[DFT (r2SCAN)] B11 TiAu [P4/nmm], +2.4% uniaxial strain along [001]: DOS near EF (about ±0.2 eV) = 0.494 states/eV per atom, avg. Fermi velocity vF = 4.550 10⁵ m/s, E(ε) − E(0) = 3.321 meV atom⁻¹, uniaxial stress (+ tensile, − compressive) = 2.519 GPa
[HSE12] Na2PbCdCl6 [R3, #146], +0.5% uniaxial deformation along [1-100]: calculated direct band gap = 5.148 eV
[GFN1-xTB (tight binding)] CoSi [Pnma, #62] (remark: doubtful: it relaxed to a cell whose proportions differ from the given one's by over 8%): lowest ω_opt(Γ) (< 0 if imaginary) = 119.0 cm^-1
[SOGGA] CoNiAu2Sn8 [I4/mmm]: cell volume per atom = 21.8 Å3/atom
[DFT-LDA] ordered Al0.8Ga0.2N [R-3m, #166]: calculated E_gap = 3.14 eV
[DFT (PBEsol)] HfGeO4 [P-42_1m, #113]: lowest ω_opt(Γ) (< 0 if imaginary) = 85.26 cm^-1, mean high-frequency relative permittivity = 4.795, polarization-averaged long-wavelength refractive index = 2.190, Δn (ne − no) = 0.120
[DFT (PBEsol)] Ni5AuSn2 [Amm2, #38]: DOS near EF (about ±0.2 eV) = 0.602 states/eV per atom, Hill shear modulus = 55.96 GPa, polycrystalline Young's modulus (Hill) = 152.1 GPa, isotropic Poisson ratio (VRH) = 0.359, vL (polycrystal) = 4.753 km s⁻¹, S-wave velocity of the polycrystalline material = 2.229 km s⁻¹
[optB88-vdW] ZrPt2S2Te4 [P3m1], +2.25% biaxial strain in the (0001) plane: DOS near EF (about ±0.2 eV) = 0.488 states/eV per atom, E(ε) − E(0) = 9.215 meV atom⁻¹, average in-plane stress (tensile positive) = 2.524 GPa
[hybrid DFT (HSE06)] Ba3RaF8 [Pm-3m, #221]: highest Γ-point phonon frequency of the simulation cell = 316.6 cm^-1, mixing enthalpy with respect to Fm-3m RaF2 and Fm-3m BaF2 = 2.451 meV atom⁻¹
[DFT (PBEsol)] ScTiV2P2 [I4mm, #107]: cell volume per atom = 14.1 Å3/atom
[DFT (PBEsol)] MgRhSb [F-43m]: ΔHf = -0.50 eV per atom
[MS-PBEl] ZnSbO2F [P2_1/m, #11]: harmonic average of the effective mass of holes over crystal directions = 1.488 m_0